Task: estimate the OFR2 result for VWCN (space group Pmn21).
Answer: calculated bandgap 0.00 eV

Task: estimate the HSE06 result for TiAg<sub>3</sub>F<sub>7</sub> (space group R3m) (under uniaxial strain of +1% in the [11-20] direction).
Answer: calculated bandgap 3.37 eV